TPSSh run on Pb3SnS4 (R-3m), on the lattice of Pb3SnSe4 finished: calculated band gap = 0.91 eV
r2SCAN+D3(BJ) run on CIn4Cl6O (R3m) (remark: without LO-TO splitting) finished: highest zone-center phonon frequency = 2219 cm⁻¹
LDA run on MgAgCu2 (I4/mmm) finished: formation energy = -0.06 eV per atom
HISS run on Pb2Zn3STe4 (R3m) finished: calculated smallest direct gap = 1.276 eV, hole mass (harmonic mean over directions) = 0.332 m_e